Simulation summary

Formula; Space group; System; Method; Remark; Result
GaAs; -; S_As-H_i, charge 0, C3v symmetry, local vibrational mode: the 3rd highest of 4, 2-fold degenerate; DFT-r2SCAN; may lie within the host's longitudinal optical band; harmonic isotope shift for ³²S → ³⁴S at the S atom of the defect -2.5 1/cm
Ta4N5; I4/m; H migration by the interstitial mechanism, no tunneling, in the slowest direction, nearly isotropic; r²SCAN + harmonic transition-state theory; not checked against measurements; "base-10 logarithm of the diffusivity D (m²/s) at 100 °C -32.4; base-10 logarithm of the diffusivity D (m²/s) at 400 °C -20.5; base-10 logarithm of the diffusivity D (m²/s) at 800 °C -15.0; diffusion E_a (local Arrhenius slope, 400 °C) 1.98 eV; log10 D_0 (D_0 in m²/s, T = 400 °C) -5.7"
aqueous 1:1 reaction between [Ge(C3H2O4)(OH)4]²⁻ and neutral C3H4O4 yielding [Ge(C3H2O4)2(OH)2]²⁻ with loss of 2 H2O; -; ligand, in any protonation state: malonate; LC-ωPBE-D3(BJ)/SMD//B3LYP-D4 with no outer waters; not checked against measurements, and ωB97M-V/SMD's mean absolute error on binding constants is 9.3 log units; log K at 25 °C 10.4
amorphous indium gallium zinc oxide with an atomic ratio of In:Ga:Zn = 2:1:3; -; "In atom (neighbours O at 2.11, 2.13, 2.17, 2.17, 2.21 and 2.24 Å; nearest metal Ga at 2.92 Å), defect-free, melt-quenched sample 3"; r²SCAN ΔSCF; "not checked against measurements; a learned potential made the glass"; core-electron binding energy shift ΔCEBE of In 3d from the In mean in the defect-free film -0.10 eV
2H-MoS2; P63/mmc; O on S's site next to Se on S's site, 2H polytype, at the measured lattice, charge 0, C1 symmetry, local vibrational mode: the 4th highest of 4, mostly of atoms other than the defect's O, in a phonon gap; DFT-r2SCAN; -; "fraction of the mode's kinetic energy on a Mo atom 2.06 Å from the defect's O atom (larger fraction of 2 such atoms) 0.19; fraction of the mode's kinetic energy on a Mo atom 2.06 Å from the defect's O atom (smaller fraction of 2 such atoms) 0.13; fraction of the mode's kinetic energy on a nearby Se atom 0.12; fraction of the mode's kinetic energy on a nearby S atom 0.08; fraction of the mode's kinetic energy on a nearby Mo atom 0.07; fractional contribution to the mode kinetic energy from a Mo neighbour 2.07 Å away from the O of the defect 0.02"
PtAl2; Fm-3m; point defect Li_Al; DFT-r2SCAN; not checked against measurements; Li impurity formation energy, referenced to bulk Li and bulk Al 0.89 eV
HfO2; Pca21; C on O's site next to C on O's site, charge +1, spin 1/2, on the O site with 4 Hf at a mean 2.18 Å and the O site with 4 Hf at a mean 2.18 Å, about C1 symmetry, nucleus: Hf with 5 O at 2.03 to 2.22 Å and 2 C at 2.23 to 2.26 Å, 2.23 Å from the atom with the most spin; DD-PBE0 on HSE06 geometries; the electron may be partly the host's own; N↑ − N↓ in the atom's Voronoi cell 0.120 electrons
product complex (PC) of the gas-phase protolysis reaction Ti(N(CH3)2)4 + HI → Ti(N(CH3)2)3I + HN(CH3)2; -; multiplicity = 1; ωB97X-D3(BJ); -; "length of the Ti–N bond that is cleaved in the reaction 2.41 Å; Mayer bond order of the reaction's scissile Ti–N bond 0.28; length of the H–I bond that is cleaved in the reaction 3.12 Å; Mayer bond order of the reaction's scissile H–I bond 0.00; distance between the Ti and I atoms that become bonded in the reaction 2.69 Å; Mayer bond order for the titanium–iodine bond established in the course of the reaction 0.94"
baddeleyite (ZrO2); -; N_O-Ta_Zr, most stable configuration of each charge state; DFT-r2SCAN; "the supercell may bias an open shell's anisotropy; not checked against measurements"; "min eig(P_ij), elastic dipole tensor, q = -1, E_F − E_VBM = 0 (positive for expansion) -5.0 eV; second-largest principal value of the elastic dipole tensor P_ij at q = -1 with the Fermi level at the valence band edge (positive sign for expansion) -1.9 eV; maximum eigenvalue of the elastic dipole tensor P_ij for q = -1 and E_F = E_VBM (positive = expansive) 3.7 eV"
CoCl2(10-14) with one added CoCl2 unit; -; reaction Co(CO)* + CO(g) → Co(CO)2* at the added Co atom (originally bonded to 4 Cl), lateral cell area of 1.49 nm²; RPBE//r²SCAN+rVV10; "not checked against measurements; its electronic state is in doubt"; reaction energy for uptake of the ligand -0.53 eV
m-ZrO2 (001) slab in vacuum (P21/c, 6 cation layers); -; (2×1) surface supercell, unpassivated, 2 Ga_Zr + 1 V_O per 54 Å², dopants in the central layers; LDA on r²SCAN+rVV10 geometries; "not checked against measurements; the doped film is only metastable"; "Ga incorporation energy per Ga (β-Ga2O3 in, monoclinic ZrO2 out) 0.961 eV per Ga; vacuum-level step change abs(ΔE_vac(doped) − ΔE_vac(undoped)) 0.06 eV"
amorphous-phase HfSiO4; -; reaction Hf-O + H2S → Hf-SH + H-O of one molecule with one Hf-O bond, one bond chosen for product stability, 1.97 Å long, coordination 6 O at the attacked Hf and 2 Hf at the leaving O, angle at that O 107°; transition-state theory on r²SCAN+rVV10; "not checked against measurements; a learned potential made the glass; other bonds change too; the search is unsure in glasses with a metal; the attacked bond doesn't fully break; no tunnelling or back reaction"; "log10 per-bond rate (s⁻¹, equilibrated with 1 bar of gas, 400 °C) 5.3; log10 per-bond rate (s⁻¹, equilibrated with 1 bar of gas, 900 °C) 5.0"
NH3 on Ru(0001) precovered with C8H12 (1,5-cyclooctadiene) at 1.3 per nm²; -; 1.59 nm² cell, cod: 1,5-cyclooctadiene; RPBE//rev-vdW-DF2; "the same calculation in rev-vdW-DF2 missed its lab check on clean surfaces; the clean surface's cell may differ in width"; shift in adsorption energy vs. the clean surface (positive if weaker) 0.24 eV
4H-SiC; P63mc; P on Si's site next to a vacancy of Si, on the hexagonal site of Si and the quasi-cubic site of Si, net spin 2 μB at charge -1 and 1 μB at charge -2; HISS; -; "configuration-coordinate difference ΔQ between the q = -1 and q = -2 equilibrium geometries 0.77 amu^½ Å; maximum atomic displacement between charge states -1 and -2 0.07 Å"
Si; Fd-3m; O_i at the Frank partial (vacancy type), Burgers vector 1/3⟨111⟩, line along ⟨110⟩, fault plane (111), core structure: 5/7 ring, with every atom fourfold, one defect per 15.4 Å of line; DFT-r2SCAN; -; "shortest bond length of O at the dislocation core in the 0 charge state 1.65 Å; Löwdin atomic charge of O at the dislocation core (defect charge state 0) -0.79 e; distance from the dislocation core center to the most stable site, q = 0 2.8 Å; excess Voronoi volume of its most stable site in the clean dislocation core, for charge state 0 4.2 %"
In-doped monoclinic ZrO2 (P21/c) with In on 6.25% of cation sites and charge-compensating vacancies on 1.56% of O sites; -; ε_xx = ε_yy = +2% referred to the polar phase's (001) plane, this phase's own lowest-energy orientation, one SQS realization, Zr30In2O63; r²SCAN+rVV10; not checked against measurements; energy relative to the polar o-phase (Pca2_1) film -63.3 meV per formula unit